HSE12 predicts that v_Zn[0] (next to 1 Ir, 1 La and 12 Zn) in LaIrZn11 (P-1) (simulation box of 26 atoms) has a N(E) within ~0.4 eV of E_F of 0.286 states/eV per atom. r²SCAN predicts that Ni6V6O19Cl2 (P1) (middle pair) (remark: doubtful) has a total magnetization of the cell of 12 μB and a largest atomic spin magnetic moment of 1.680 μB. GGA-PBEsol gives Ir_In (site 2 of 2) in gamma-InSe (R3m) (1 in every 14 substituted) a total magnetization of the cell of 2 μB and a largest atomic spin magnetic moment of 1.020 μB. GGA-PBEsol predicts that Hf2ZrSnO8 (P-42m) has a Voigt–Reuss–Hill shear modulus of 58.06 GPa, a Young's modulus E in the Hill approximation of 160.8 GPa, a mixing enthalpy with respect to P-43m Zr3SnO8 and P-43m Hf3SnO8 of -0.169 meV atom⁻¹, a Poisson's ratio (Hill) of 0.385, a polycrystalline longitudinal sound velocity of 5.958 km/s and a speed of sound (shear waves, polycrystal) of 2.578 km/s. GGA-PBEsol predicts that InAu3Sb (Pmmn) has a heat of formation of -0.10 eV/atom. HSE gives a neutral O interstitial in SrCoO6At (P312) (27-atom cell) a calculated energy separation between the highest filled and lowest empty states of 1.755 eV and a total magnetization of the cell of 2 μB. HSE gives a (001)-oriented surface of Ba2LaO3 (Immm) (11.5 Å thick film) a calculated VBM–CBM gap of 0.00 eV. GGA-PBEsol predicts that Pt2FeNi2Si2 (C2/m) has a N(E) within ~0.4 eV of E_F of 0.755 states/eV per atom, a spin polarization ratio near the Fermi energy of -33.42 %, a Voigt–Reuss–Hill shear modulus of 70.02 GPa, a Young's modulus E in the Hill approximation of 188.9 GPa, a maximum phonon frequency at Γ (simulation cell) of 371.8 cm^-1 and a largest atomic spin magnetic moment of 1.880 μB. rev-vdW-DF2 gives W2MoS4Te2 (Cm) a m_e* of 0.64 m0. r²SCAN predicts that v_Au[0] (site 4 of 5) in Au12Ag3Cu (P4/mmm) (simulation box of 32 atoms) has a mean radial displacement of the defect's first coordination shell (positive outward) of -0.054 Å and a maximum change in position of a host atom of 0.170 Å. mBEEF predicts that HfVMo14 (Cmmm) has a N(E) within ~0.4 eV of E_F of 0.548 states/eV per atom. HSE predicts that a (110)-oriented surface of Zr2Pt2GaBi (I-42d) (4.5 Å thick film) has a calculated VBM–CBM gap of 0.00 eV. rev-vdW-DF2 predicts that Zr2TiNbN4 (P4mm) (remark: doubtful: it includes the strain energy of another functional's geometry) has a heat of formation of -1.79 eV/atom. r²SCAN gives a (100)-oriented surface of CoNi3Cu2 (Pmn21) (3.7 Å thick film) a calculated VBM–CBM gap of 0.00 eV. MACE-MPA-0 (machine-learned potential) gives HfZrAg (I4mm) a heat of formation of -0.11 eV/atom. GGA-PBEsol predicts that a (110)-oriented surface of TaCu2Zn3 (P4/mmm) (4.0 Å thick film) has a specific surface energy of 1.69 J m-2.